LDA on r2SCAN+rVV10 geometries predicts that a shorted capacitor of polar (Pca21) ZrO2 (001) between Zr-ended ZrN(111) electrodes (8 cation planes thick, rock-salt ZrN strained to fit the film, abrupt single-domain model, polarization counted from cubic fluorite) (remark: the same calculation in r2SCAN+rVV10 missed its lab check; the electrode is strained by up to 6.2%; a band edge is near the Fermi level in r2SCAN+rVV10, so carriers may spill into the film; electrons in the film probably pin an interface's barrier; includes any change in the interface's bonding) has a change in the electron barrier on polarization switching (pointing away from the electrode minus toward it) of 0.47 eV. rev-vdW-DF2 predicts that an ordered monolayer of the carboxylic acid C9H18O2 (R-COOH → RCOO* + ½ H2, R = octyl) on clean Al(111) (3.63 molecules/nm², 1 per cell) has a number of gauche bonds in the tails of 0 per cell, a mean number of bonds to the surface of 2 per molecule and a mean bond length from the molecule's O to the surface's Al of 1.92 Å. HSE06 predicts that the Ga_Al–V_N pair in w-AlN (charge +2, spin 1/2, about Cs symmetry, nucleus: N with 3 Al at 1.88 to 1.91 Å and 1 Ga at 1.90 Å, 1.9 Å from the atom with the most spin) has an isotropic ¹⁴N hyperfine coupling a of 5.58 MHz, an axial ¹⁴N hyperfine coupling b (A∥ = a + 2b) of 2.51 MHz, a quadrupole coupling eQVzz/h of ¹⁴N of 1.49 MHz, a field-gradient asymmetry η of 0.18, a net spin on the atom (in its Voronoi cell) of 0.046 electrons and a net s spin on the atom (in its PAW sphere) of 0.002 electrons. r2SCAN molecular dynamics gives the recoil ejection of Si from the surface of bare (0001) surface of β-Si3N4 in a reconstructed form (Si held by 3 Si-N bonds to the surface, 0.66 Å below the outermost atom, knocked at 50° to the outward normal with a random open azimuth, 22.33 eV recoil, single trajectory, 1.50 nm² slab cell, 0 K) a gain in potential energy (at 60.52 fs) of 12.39 eV, a gain in potential energy (at 71.24 fs) of 13.45 eV and a gain in potential energy (at 99.06 fs) of 15.44 eV. BEEF-vdW on rescaled rev-vdW-DF2 geometries predicts that atomic F on the Si-terminated C49-TiSi2(021) surface (axes a < c < b, 1.2 F atoms/nm², most stable site) (remark: the same calculation in rev-vdW-DF2 missed its lab check on pure metals; the real surface would probably be partly covered by its own adatoms) has an adsorption energy (F taken from gaseous HF minus ½ H2, negative if exothermic) of -1.24 eV. HSE06 gives the B_Mg–Ti_Mg pair in B1 MgO (charge -1, spin 1, about Cs symmetry, nucleus: Ti with 6 O at 2.08 to 2.28 Å and 1 B at 2.17 Å, part of the defect and with the most spin) (remark: transition-metal guests' couplings missed their lab check; the orbital term is left out, and may be large) an axial ⁴⁷Ti hyperfine coupling b (A∥ = a + 2b) of -5.68 MHz. r2SCAN on r2SCAN+rVV10 geometries gives the reaction Si-H + NH3 → Si-NH2 + H2 of one molecule with one Si-H bond in Si-rich hydrogenated amorphous silicon nitride (a-SiN:H, 13 at.% H, Si52N56H16 supercell) (at one Si–H bond of length 1.48 Å chosen for a low saddle-point energy, with nearest neighbours 1 H and 3 N for the attacked atom and 1 Si for the leaving atom) (remark: not checked against measurements; the glass is a bond-switching model; other bonds change too) an energy of the molecule beside the bond before it reacts (relative to the free gas and the empty glass) of -0.33 eV. HSE06 at r2SCAN's lattice predicts that Be on Ga's site next to a vacancy of As in zinc-blende GaAs in F-43m (charge 0, Cs symmetry, local vibrational mode: the 2nd highest of 3, mainly a stretch of As-Be) has a harmonic wavenumber (64-site cell, one k-point) of 579 cm-1.